Simulation summary

PBEsol predicts that a (11-20)-oriented surface of CdHgZn2S4 [P3m1, No. 156] (9.8 Å film) has a surface energy of 0.31 J/m².

PBEsol gives the (010) surface of HfTiSe4 [Pc] (6.5 Å film) a surface energy of 0.40 J/m².

MACE-MPA-0 (machine-learned potential) gives a (1 1 0)-oriented surface of R-niobia [C2/m, No. 12] (7.3 Å film) a surface energy of 0.58 J/m².

MACE-MPA-0+D3(BJ) (machine-learned potential) gives a (11-20)-oriented surface of MgCdSSe [P3m1, No. 156] (4.2 Å film) a surface energy of 0.49 J/m².

PBE predicts that the (100) surface of TiNbSi2 [Immm] (3.6 Å film) has a surface energy of 1.95 J/m².

PBEsol gives a (1 0 0)-oriented surface of Be2Cd3S4Te [I-4m2, No. 119] (7.7 Å film) a surface energy of 0.32 J/m².

r²SCAN+rVV10 gives a (0 0 1)-oriented surface of CrB-type strontium monosilicide [Cmcm, No. 63] (6.1 Å film) (remark: doubtful: it includes the strain energy of another functional's geometry) a surface energy of 0.88 J/m².

PBE gives the (010) surface of MgSiAs2 [Pna21] (12.6 Å film) a surface energy of 0.50 J/m².

PBEsol gives a (1 1 1)-oriented surface of cuprite (dicopper oxide) (4.9 Å film) a surface energy of 0.91 J/m².

r²SCAN+rVV10 predicts that a (0 1 0)-oriented surface of Ta4WTiC6 [C2/m, No. 12] (14.1 Å film) (remark: doubtful: it includes the strain energy of another functional's geometry) has a surface energy of 3.78 J/m².

PBEsol gives a (11-20)-oriented surface of InGa3As2Sb2 [P3m1, No. 156] (10.7 Å film) (remark: doubtful: it includes the strain energy of another functional's geometry) a surface energy of 0.42 J/m².

PET-OMat-S (machine-learned potential) gives a (11-20)-oriented surface of wurtzite cadmium(II) sulfide [P63mc, No. 186] (6.3 Å film) a surface energy of 0.34 J/m².

PBEsol gives a (0 1 0)-oriented surface of Al3PAs2 [Cc, No. 9] (6.0 Å film) a surface energy of 0.94 J/m².

PET-OMat-S (machine-learned potential) gives a (0 0 1)-oriented surface of TaW2 [Fmmm, No. 69] (13.5 Å film) a surface energy of 3.20 J/m².

LAK gives a (0 1 0)-oriented surface of GaAl2PAs2 [Imm2, No. 44] (6.0 Å film) (remark: doubtful: it includes the strain energy of another functional's geometry) a surface energy of 0.97 J/m².

PBE predicts that the (001) surface of TiO2(B) [C2/m] (18.8 Å film) (remark: doubtful: it includes the strain energy of another functional's geometry) has a surface energy of 0.33 J/m². Experimentally, TiO2 (rutile, P42/mnm) has a mean surface energy of 2.2 J/m² (calorimetry).

PBE gives a (11-20)-oriented surface of KSn2AsBr2 [P-6m2, No. 187] (4.2 Å film) (remark: doubtful: it includes the strain energy of another functional's geometry) a surface energy of 0.15 J/m².

PBE gives the (100) surface of In2GaN3 [I-4m2] (5.2 Å film) a surface energy of 1.41 J/m².

r2SCAN predicts that a (11-20)-oriented surface of molybdenum monophosphide (MoP) [P63/mmc, No. 194] (4.8 Å film) (remark: doubtful: it includes the strain energy of another functional's geometry) has a surface energy of 2.19 J/m².

PBE+D3(BJ) gives a (0 0 1)-oriented surface of lithium metaaluminate (LiAlO2) [P41212, No. 92] (6.3 Å film) (remark: doubtful: it includes the strain energy of another functional's geometry) a surface energy of 1.82 J/m².

PBEsol predicts that the (11-20) surface of Sn3SeTe2 [P-3m1] (6.7 Å film) (remark: doubtful: it includes the strain energy of another functional's geometry) has a surface energy of 0.58 J/m².

PET-OMAD-S (machine-learned potential) gives a (1 0 0)-oriented surface of AgCu2Sn2 [C2/m, No. 12] (7.7 Å film) a surface energy of 0.74 J/m².

LDA gives a (0 1 0)-oriented surface of aluminium niobate (AlNbO4) [Pnc2, No. 30] (4.6 Å film) (remark: doubtful: it includes the strain energy of another functional's geometry) a surface energy of 1.73 J/m².

EAM (force field) predicts that a (3 1 1)-oriented surface of elemental silver (Ag) (12.5 Å film) has a surface energy of 0.76 J/m². In the lab, Ag (Fm-3m) shows a mean surface energy of 1.14 J/m² (crystal-vapor).

LDA gives a (11-20)-oriented surface of Be2Cd2HgTe5 [R3m, No. 160] (8.6 Å film) a surface energy of 0.25 J/m².

MS2 gives a (1 0 0)-oriented surface of CoPtGeSi [P21, No. 4] (14.4 Å film) (remark: doubtful: it includes the strain energy of another functional's geometry) a surface energy of 0.99 J/m².

PET-OMAD-S (machine-learned potential) predicts that a (1 1 0)-oriented surface of Li2GaPTe [P4/mmm, No. 123] (10.2 Å film) has a surface energy of 0.33 J/m².

PBEsol gives a (10-10)-oriented surface of VMoC2 [R-3m, No. 166] (3.5 Å film) a surface energy of 2.72 J/m².

LDA predicts that a (1 0 0)-oriented surface of GeSiO4 [P-421m, No. 113] (4.3 Å film) (remark: doubtful: it includes the strain energy of another functional's geometry) has a surface energy of 1.46 J/m².

PBE gives a (11-20)-oriented surface of Al3As2Sb [P3m1, No. 156] (4.1 Å film) (remark: doubtful: it includes the strain energy of another functional's geometry) a surface energy of 0.52 J/m².

PBE gives a (1 1 0)-oriented surface of chalcopyrite copper gallium selenide (8.1 Å film) a surface energy of 0.33 J/m².

MACE-MPA-0 (machine-learned potential) predicts that a (11-20)-oriented surface of lutetium orthoaluminate (LuAlO3) [R3c, No. 161] (10.5 Å film) has a surface energy of 1.21 J/m².